| Compound | System | Functional | Remark | Result |
|---|---|---|---|---|
| a-TiO2 (4.1 OH/nm²) | MoCl5 adsorbed on a full inhibitor layer of 3-hexyne (bound by hexyne + H* → C6H11*; 2.7 per nm²), less one molecule per cell,, simulation cell cross-section 1.46 nm² | optB88-vdW//r2SCAN+rVV10 | not checked against measurements; one patch of a glass that a learned potential made | energy of molecular adsorption, with negative values meaning bound -1.36 eV |
| gaseous LaMe2 | name: dimethyllanthanum | binary-encounter-Bethe (BEB) theory on Hartree-Fock orbitals with an ωB97M-V threshold | not checked against measurements; Hartree-Fock's electronic state may differ from DFT's | total electron impact ionisation cross-section at 8 eV 1.72 Å²; total electron impact ionisation cross-section at 10 eV 2.84 Å²; total electron impact ionisation cross-section at 12 eV 4.12 Å²; total electron impact ionisation cross-section at 15 eV 5.88 Å²; total electron impact ionisation cross-section at 20 eV 8.62 Å²; total electron impact ionisation cross-section at 30 eV 11.6 Å² |